{"compound": "monoclinic Sr2LaMoO6", "space_group": "P2_1/c", "method": "r2SCAN+U", "RMS atomic displacement (Sr, a axis, 298 K) [Å]": 0.093, "square root of the b-axis mean-square displacement of Sr at 298 K [Å]": 0.090, "rms displacement of Sr along c at 298 K [Å]": 0.102, "RMS atomic displacement (La, a axis, 298 K) [Å]": 0.082, "square root of the b-axis mean-square displacement of La at 298 K [Å]": 0.075, "rms displacement of La along c at 298 K [Å]": 0.088}
{"compound": "La3InS6", "space_group": "Cmc21", "method": "r2SCAN+rVV10", "remark": "without LO-TO splitting", "maximum zone-center phonon frequency (no LO-TO splitting) [cm-1]": 336}
{"compound": "monoclinic LiBeN", "space_group": "P2_1/c", "method": "DFT-r2SCAN", "electronic contribution to the dielectric constant": 4.11, "lattice contribution to the permittivity ε_latt": 4.74, "optical index n": 2.03, "optical anisotropy Δn": 0.148, "reflectance in the transparent region below the gap": 0.115, "electronic polarizability [Å³ per formula unit]": 3.07}
{"compound": "tetragonal SrSnTe2", "space_group": "P4/mmm", "method": "r2SCAN+rVV10", "E_above_hull [meV/atom]": 32, "cohesive energy (E_coh) [eV/atom]": 3.73, "crystal density [g/cc]": 5.54, "energy of formation including the spin-orbit interaction [eV/atom]": -1.119}